Simulation summary

According to SevenNet-0 (machine-learned potential), Cd2ZnSSe2 (Cm) (-2% biaxial strain in the (100) plane) has a strain energy per atom of 4.138 meV/atom and an avg. in-plane stress (+ = tension) of -1.258 GPa.
At the DFT-LDA level, ZnGeN2 (P3m1) (+2.4% uniaxial strain along [11-20]) shows a strain energy per atom of 4.291 meV/atom and a longitudinal stress in uniaxial tension (+) or compression (−) of 5.164 GPa.